PBEsol predicts that Cl substituting for C (next to 3 Cr and 3 Ti) in TiCr3C2Si2 (space group P3m1) (1 in 8) has a DOS within ~0.4 eV of E_F of 0.824 states/eV per atom, a spin polarization ratio near the Fermi energy of 5.79 % and a highest spin magnetic moment among all atomic sites of 0.515 μ_B.
r2SCAN gives Ni₂Cu₇ (space group P6̄2m) a lattice parameter a of 6.897 Å and a lattice constant c of 2.463 Å.
r²SCAN+D3(BJ) gives a (112̄0)-oriented La₃ZnN surface (space group R3̄c) (7.0 Å slab) a DOS within ~0.2 eV of E_F of 0.673 states/eV per atom.
PBEsol predicts that Ta₃VPd₄ (space group I4mm) has a DOS within ~0.4 eV of E_F of 0.763 states/eV per atom and an alloy formation enthalpy from the P4/nmm parent compounds TaPd and VPd of 19.80 meV/atom.
HSE06 predicts that a (010)-oriented Ba₂SeTe surface (space group Pmmn) (10.2 Å slab) has a mean distance to the closest neighbouring atom of 3.350 Å, a film thickness t from the outermost nuclear positions of 7.032 Å and a shortest interatomic distance d_min of 3.281 Å.
LAK predicts that Fe₃Ge (space group Pm3̄m) has a theoretical VBM–CBM gap of 0.00 eV.
HSE06 predicts that Ga substituting for Si (Ga_{Si}) in YCuSi (space group P4/nmm) (substituted fraction x = 1/8) has a ΔE_sub of 0.53 eV.
SOGGA predicts that Sr₃InAlSi₂ (space group Imm2) (remark: doubtful: it includes the strain energy of another functional's geometry) has an E_form of -0.39 eV/atom.
vdW-DF2 predicts that a (101̄0)-oriented PdNi₅ surface (space group P3̄m1) (8.8 Å slab) has a net magnetization of 0.61 Bohr magnetons per atom.
PBEsol predicts that a neutral Al vacancy (4-fold site) in InAl2B3N6 (space group Cm) (36-atom cell, from the pure elements) has a defect formation energy of 7.16 eV.
r²SCAN+D3(BJ) gives a neutral N monovacancy (V_{N}) (site 3 of 8) in InAl₇N₈ (space group Pm) (32 atoms per supercell) (remark: doubtful: the moment doesn't fit the electron count, so bands are partly filled on this k-mesh) a total magnetic moment per cell of 0.750 μ_B and a highest spin magnetic moment among all atomic sites of 0.032 μ_B.
PET-MAD-S 1.6 (machine-learned potential) gives a (010)-oriented Pb₄SSeTe₂ surface (space group C2/m) (4.4 Å slab) a surface energy per unit area of 0.21 J m-2.
LDA predicts that a (100)-oriented Pd₃Ag₄ surface (space group Immm) (7.0 Å slab) has an E_vac − E_F of 4.95 eV.
HSE06 gives Li₂AgAsSe₂S₂ (space group Fmm2) an E_form of -0.64 eV/atom.
PBEsol gives TiW (space group Cmme) a DOS within ~0.2 eV of E_F of 1.341 states/eV per atom and an average Fermi velocity of 3.042 10⁵ m/s.
PET-OMat-S (machine-learned potential) gives Se substituting for Br (Se_{Br}) in Rb₂CuAuCl₂Br₄ (space group I4/mmm) (substituted fraction x = 1/12) a ΔE_sub of 1.64 eV.
HSE06 gives a (101̄0)-oriented cesium magnesium iodide surface (space group P6₃/mmc) (7.0 Å slab) a theoretical VBM–CBM gap of 4.55 eV. Experiment gives bulk CsMgI3 (CsNiCl3 type, P63/mmc) a band gap of 4.8 eV (approximate value).
PBEsol gives Ti₅CN₄ (space group I4/mmm) an E_form of -1.74 eV/atom.
PBEsol predicts that Zr2Fe8SiGe3 (space group Amm2) has a density of 8.133 g/cm³, a mean distance to the closest neighbouring atom of 2.376 Å, a lattice parameter a of 3.734 Å, a b-axis length of 9.748 Å, a lattice constant c of 9.819 Å and an average distance between Si and its 6 nearest neighbours of 2.312 Å.
HSE06 gives the neutral Ca self-interstitial (Caᵢ) in CaZn (space group Cmcm) (24 atoms per supercell) a DOS within ~0.4 eV of E_F of 0.571 states/eV per atom.
PBEsol+U gives Cs₂UI₄Br₂ (space group I4/mmm) a net magnetization of 0.22 Bohr magnetons per atom.
r2SCAN gives a two-dimensional crystal of CBiO₃ a lattice parameter a of 5.046 Å and a vertical distance between the top and bottom atoms of 3.096 Å.
AM05 predicts that linzhiite (iron disilicide) has a DOS within ~0.4 eV of E_F of 0.418 states/eV per atom.
PBEsol gives FeCo₃Si₂ (space group C2/m) a DOS within ~0.4 eV of E_F of 0.904 states/eV per atom, a spin polarization ratio near the Fermi energy of -37.77 %, a highest spin magnetic moment among all atomic sites of 2.441 μ_B and an alloy formation enthalpy from the P3̄m1 parent compounds Fe₂Si and Co₂Si of 0.661 meV/atom.